Zr5AlPb2 (space group C2/c), Ga substituting for Al, 1 in 4 by GGA-PBEsol → near-Fermi-level density of states (DOS, window half-width ≈ 0.4 eV) 0.952 states/eV per atom
trigonal Ta$_{2}$W$_{4}$CN$_{5}$ (space group P3m1) by GGA-PBEsol → near-Fermi-level density of states (DOS, window half-width ≈ 0.4 eV) 0.327 states/eV per atom, Hill shear modulus 220.0 GPa, aggregate Young's modulus Y (VRH) 555.8 GPa, elastic stiffness constant C$_{11}$ 700.5 GPa, elastic stiffness constant C$_{12}$ 200.0 GPa, elastic stiffness constant C$_{13}$ 229.9 GPa
orthorhombic Sr$_{2}$AuCu$_{3}$Sn$_{4}$ (space group C222), barium-for-strontium substitution, 1/6 substitution by r2SCAN meta-GGA → near-Fermi-level density of states (DOS, window half-width ≈ 0.4 eV) 0.394 states/eV per atom
YTiIr2Al (space group I-4m2), neutral Ir vacancy, 25-atom cell by MN15-L → near-Fermi-level density of states (DOS, window half-width ≈ 0.4 eV) 0.756 states/eV per atom
hexagonal Ca$_{2}$MgZn$_{3}$ (space group P6$_{3}$/mmc) by HSE06 hybrid DFT → near-Fermi-level density of states (DOS, window half-width ≈ 0.4 eV) 0.442 states/eV per atom
orthorhombic Sc$_{2}$Mn$_{2}$Fe$_{3}$CoC$_{2}$ (space group Fmmm) by HSE06 hybrid DFT → near-Fermi-level density of states (DOS, window half-width ≈ 0.4 eV) 0.321 states/eV per atom, spin polarization near E$_{F}$ -9.67 %, largest local spin magnetic moment μ$_{spin}$ 3.136 μ_B
Fe9Al2Ga (space group P-3m1) by r2SCAN meta-GGA → near-Fermi-level density of states (DOS, window half-width ≈ 0.4 eV) 0.454 states/eV per atom, spin polarization near E$_{F}$ -45.85 %, Hill shear modulus 44.99 GPa, aggregate Young's modulus Y (VRH) 124.0 GPa, largest local spin magnetic moment μ$_{spin}$ 2.579 μ_B, enthalpy of mixing ΔH$_{mix}$ from the Pm$\bar{3}$m end members Fe$_{3}$Ga and Fe$_{3}$Al 1.337 meV/atom
tetragonal Nb$_{14}$VSn (space group P4/mmm) by GGA-PBEsol → near-Fermi-level density of states (DOS, window half-width ≈ 0.4 eV) 1.143 states/eV per atom
monoclinic Hf$_{5}$Sn$_{3}$B$_{4}$N$_{4}$ (space group Cm) by MS0 → near-Fermi-level density of states (DOS, window half-width ≈ 0.4 eV) 0.240 states/eV per atom
Na16Ba6N (space group Im-3m), neutral Na vacancy (8-fold site), 46-atom cell by GGA-PBEsol → near-Fermi-level density of states (DOS, window half-width ≈ 0.4 eV) 0.827 states/eV per atom
orthorhombic Ni$_{2}$CuSn (space group Pmmm) by r2SCAN+rVV10 → near-Fermi-level density of states (DOS, window half-width ≈ 0.4 eV) 0.542 states/eV per atom
cubic yttrium hypocarbide (space group Fd$\bar{3}$m) by HSE06 hybrid DFT → near-Fermi-level density of states (DOS, window half-width ≈ 0.4 eV) 0.574 states/eV per atom
monoclinic Pt$_{11}$Al$_{5}$ (space group P2/m), neutral vacant platinum site (site 5 of 7), supercell of 32 atoms by HSE06 hybrid DFT → near-Fermi-level density of states (DOS, window half-width ≈ 0.4 eV) 0.287 states/eV per atom
La2FePdO6 (space group R-3), Ni substituting for Pd, 1 in 4 by GGA-PBEsol (remark: not the ground state) → near-Fermi-level density of states (DOS, window half-width ≈ 0.4 eV) 0.351 states/eV per atom, spin polarization near E$_{F}$ -46.91 %, cell spin magnetic moment 14.75 μ_B, largest local spin magnetic moment μ$_{spin}$ 3.035 μ_B
monoclinic PtTa$_{2}$Te$_{5}$Se (space group Cm) by optB88-vdW → near-Fermi-level density of states (DOS, window half-width ≈ 0.4 eV) 0.236 states/eV per atom
Sb8Te3 (space group C2/m) by DFT-LDA → near-Fermi-level density of states (DOS, window half-width ≈ 0.4 eV) 0.180 states/eV per atom
Ti5S4 (space group I4/m), N substituting for S, 1 in 12 by HSE06 hybrid DFT → near-Fermi-level density of states (DOS, window half-width ≈ 0.4 eV) 0.469 states/eV per atom
Sr2ScTiO6 (space group C2/m), neutral O vacancy (4-fold site), 30-atom cell by HSE06 hybrid DFT → near-Fermi-level density of states (DOS, window half-width ≈ 0.4 eV) 0.150 states/eV per atom, spin polarization near E$_{F}$ -51.08 %, cell spin magnetic moment 1 μ_B, largest local spin magnetic moment μ$_{spin}$ 0.246 μ_B
Ba2CuGe3 (space group Fmmm) by DFT-LDA → near-Fermi-level density of states (DOS, window half-width ≈ 0.4 eV) 0.389 states/eV per atom
Ta4VN5 (space group P-6m2), neutral V-on-Ta antisite (site 2 of 2), 40-atom cell by r2SCAN+D3(BJ) → near-Fermi-level density of states (DOS, window half-width ≈ 0.4 eV) 0.083 states/eV per atom
MgCu2O3 (space group Pmmn), Bi substituting for Cu, 6.25% Bi by GGA-PBEsol → near-Fermi-level density of states (DOS, window half-width ≈ 0.4 eV) 0.397 states/eV per atom
cubic ZrMn$_{4}$In (space group F$\bar{4}$3m), scandium-for-zirconium substitution, 1/4 substitution by HSE12 → near-Fermi-level density of states (DOS, window half-width ≈ 0.4 eV) 0.334 states/eV per atom, spin polarization near E$_{F}$ -24.46 %, cell spin magnetic moment 59.89 μ_B, largest local spin magnetic moment μ$_{spin}$ 4.142 μ_B
monoclinic Co$_{8}$CuIrAl$_{10}$ (space group P2/m) by GGA-PBEsol → near-Fermi-level density of states (DOS, window half-width ≈ 0.4 eV) 0.477 states/eV per atom, enthalpy of mixing ΔH$_{mix}$ from the R$\bar{3}$m end members Co$_{4}$CuAl$_{5}$ and Co$_{4}$IrAl$_{5}$ -0.930 meV/atom
Mg2TiIr5B2 (space group P4/mbm) by MS-B86bl (remark: doubtful) → near-Fermi-level density of states (DOS, window half-width ≈ 0.4 eV) 0.230 states/eV per atom
hexagonal Yb$_{2}$Ni$_{12}$As$_{7}$ (space group P$\bar{6}$), cobalt-for-nickel substitution (9-fold site), 8.33% Co doping by GGA-PBEsol → near-Fermi-level density of states (DOS, window half-width ≈ 0.4 eV) 1.264 states/eV per atom
hexagonal Ru$_{4}$Rh$_{3}$ (space group P6$_{3}$/m), neutral rhodium-on-ruthenium antisite (next to 5 Rh and 7 Ru), supercell of 28 atoms by HSE06 hybrid DFT → near-Fermi-level density of states (DOS, window half-width ≈ 0.4 eV) 0.830 states/eV per atom
triclinic Cu$_{7}$GaAl$_{4}$ (space group P$\bar{1}$), neutral copper-on-aluminum antisite (next to 4 Al and 8 Cu), supercell of 24 atoms by HSE06 hybrid DFT → near-Fermi-level density of states (DOS, window half-width ≈ 0.4 eV) 0.190 states/eV per atom
PdAu2Al6 (space group C2/m), neutral Au vacancy, 45-atom cell by GAM → near-Fermi-level density of states (DOS, window half-width ≈ 0.4 eV) 0.325 states/eV per atom
monoclinic La$_{2}$Ag$_{3}$Cu$_{2}$ (space group C2/m), neutral vacant lanthanum site, supercell of 28 atoms by vdW-DF-C09 → near-Fermi-level density of states (DOS, window half-width ≈ 0.4 eV) 0.583 states/eV per atom
monoclinic Pt$_{7}$PdGe$_{2}$Si$_{6}$ (space group Pm) by optB88-vdW → near-Fermi-level density of states (DOS, window half-width ≈ 0.4 eV) 0.268 states/eV per atom
trigonal HfCu$_{8}$In$_{3}$ (space group P3m1), neutral vacant indium site (next to 12 Cu and 4 In), supercell of 36 atoms by HSE06 hybrid DFT → near-Fermi-level density of states (DOS, window half-width ≈ 0.4 eV) 0.223 states/eV per atom
monoclinic In$_{6}$N$_{2}$P$_{3}$Sb (space group Pm), selenium-for-phosphorus substitution (site 3 of 3), 1/6 substitution by r2SCAN+SOC → near-Fermi-level density of states (DOS, window half-width ≈ 0.4 eV) 0.132 states/eV per atom